First-principles data

Calculations on an O atom (neighbours Ga at 1.84 Å (which has 4 O), Zn at 1.94 Å (4 O), In at 2.12 Å (5 O)) in InGaZnO4 in a low-density amorphous state at 4.75 g/cm³ (quenched, defect-free, sample ID 8, 1 eV broadening applied, energy calibrant: measured ZnO peak) with LAK with a full core hole on r²SCAN geometries (remark: such values missed their lab check; a learned potential made the glass) yield an onset of the O K-edge absorption (where the cross-section reaches 0.25 Mb) of 531.79 eV, a centroid of the O K-edge absorption (over 528 to 548 eV) of 538.53 eV, a peak energy of the O K-edge absorption (1st of 3 peaks) of 533.2 eV, a peak energy of the O K-edge absorption (2nd of 3 peaks) of 537.6 eV and a peak energy of the O K-edge absorption (3rd of 3 peaks) of 545.8 eV.